DFT results

crystal & case & method & remark & result \\
\hline
Pca2₁ ZrO₂ with 3.12% Ca on cation sites, compensated by vacancies on 1.56% of O sites & (001) film, 0% biaxial strain, Zr₃₁CaO₆₃ SQS cell, homogeneous polarization switching with polar and spacer layers interchanged & LDA & not checked against measurements & energy barrier for polarization reversal 40.5 meV per formula unit; ΔE between final and initial polarization states, E_final − E_initial, with dopants kept on their original sites 20.0 meV per formula unit; spontaneous polarisation along c, taken as half the switched charge 51.6 μC/cm² \\
polar orthorhombic (Pca21) Hf0.5Zr0.5O2 with Ti on 6.25% of the cation sites & (001) film at -1% biaxial strain, one quasi-random Hf15Zr15Ti2O64 cell, uniform polarization reversal with oxygen crossing the cation planes, through Pbcm & r2SCAN+rVV10 & not checked against measurements & energy barrier for polarization reversal 131.6 meV per formula unit; ΔE between final and initial polarization states, E_final − E_initial, with dopants kept on their original sites 0.4 meV per formula unit; spontaneous polarisation along c, taken as half the switched charge 66.7 μC/cm² \\
polar orthorhombic (Pca21) HfO2 with Ca on 3.12% of the cation sites and compensating vacancies on 1.56% of the O sites & (111) film at -2% biaxial strain, one quasi-random Hf31CaO63 cell, uniform polarization reversal with oxygen crossing the cation planes, through Pbcm & r²SCAN & not checked against measurements & energy barrier for polarization reversal 162.4 meV per formula unit; ΔE between final and initial polarization states, E_final − E_initial, with dopants kept on their original sites 0.7 meV per formula unit; spontaneous polarisation along c, taken as half the switched charge 66.2 μC/cm² \\
w-ZnO:Ca with Ca at 8.33% of cation sites & unstressed, one Zn₄₄Ca₄O₄₈ SQS, +P to −P along the lowest unconstrained path located, 48 f.u. switched & GGA-PBEsol & not checked against measurements & energy barrier for polarization reversal 50.9 meV per formula unit \\
wurtzite Al₀.₇₅Sc₀.₂₅N carrying Hf on the cation sublattice at 8.33% site occupancy and C on the anion sublattice at 8.33% site occupancy & unstressed, one Al₃₂Sc₁₂Hf₄C₄N₄₄ SQS, +P to −P along the lowest unconstrained path located, 48 f.u. switched & GGA-PBEsol & not checked against measurements & energy barrier for polarization reversal 54.0 meV per formula unit \\
polar orthorhombic (Pca21) ZrO2 with Cr on 6.25% of the cation sites and compensating vacancies on 1.56% of the O sites & stress-free, one quasi-random Zr30Cr2O63 cell, lowest unconstrained path found for polarization reversal in 32 formula units & LDA & not checked against measurements; the saddle is unconfirmed & energy barrier for polarization reversal 24.5 meV per formula unit \\
polar orthorhombic (Pca21) Hf0.5Zr0.5O2 with Ce on 9.38% of the cation sites & stress-free, one quasi-random Zr15Hf14Ce3O64 cell, lowest unconstrained path found for polarization reversal in 32 formula units & r²SCAN & not checked against measurements; may be too low; the saddle is unconfirmed & energy barrier for polarization reversal 40.5 meV per formula unit \\
polar orthorhombic (Pca21) Hf0.5Zr0.5O2 with Ca on 3.12% of the cation sites and compensating vacancies on 1.56% of the O sites & (001) film at 0% biaxial strain, one quasi-random Zr16Hf15CaO63 cell, uniform polarization reversal through the tetragonal structure & LDA & not checked against measurements & energy barrier for polarization reversal 45.3 meV per formula unit; ΔE between final and initial polarization states, E_final − E_initial, with dopants kept on their original sites 16.2 meV per formula unit; spontaneous polarisation along c, taken as half the switched charge 51.3 μC/cm² \\